Ga3AlN4 [P3m1], C substituting for N (site 1 of 4), 1 in 16
functional: LDA
remark: doubtful
total spin moment per cell: 0.315 Bohr magnetons
maximum local spin moment: 0.094 Bohr magnetons

Zn₃MgO₄ [Amm2], V_Mg[0], 32-atom cell
functional: PBEsol
remark: doubtful: the moment doesn't fit the electron count, so bands are partly filled on this k-mesh
total spin moment per cell: 1.763 Bohr magnetons
maximum local spin moment: 0.296 Bohr magnetons